DFT results

| crystal | symmetry | case | theory | remark | result |
|---|---|---|---|---|---|
| Ba3PtO4 | I4/mmm | - | HSE | without LO-TO splitting | top zone-centre optical mode 640 cm⁻¹ |
| CsRb2TlCl6 | R3 | - | LDA | - | volume per atom 33.8 Å³/atom |
| NiCuSb2 | P-3m1 | (11-20) plane strained biaxially by +2% | HSEsol | - | calculated bandgap 0.00 eV |
| Zr2SnN | R-3m | - | HSE | - | single-crystal elastic constant C13 94.70 GPa; single-crystal elastic constant C33 258.4 GPa; single-crystal elastic constant C44 38.37 GPa; VRH Poisson's ratio 0.329; polycrystalline P-wave velocity 5.452 km s⁻¹; transverse acoustic velocity v_T in polycrystalline form 2.755 km s⁻¹ |
| PtPd2 | I4/mmm | - | GGA-PBEsol | - | volume per atom 14.7 Å³/atom |
| InAl2BP4 | R3m | - | MACE-MPA-0 (machine-learned potential) | - | E_f -0.20 eV/atom |
| BeMg2ZnTe4 | P-42m | - | GGA-PBEsol | - | static dielectric constant ε_0 9.3 |
| In2Ga3P2Sb3 | R3m | - | r²SCAN | - | mass per unit volume 5.197 g/cc; mean nearest-neighbour (NN) spacing 2.549 Å; unit-cell edge length a 4.270 Å; unit-cell parameter c 52.58 Å; average distance from the Sb site to its 4 nearest neighbors 2.676 Å |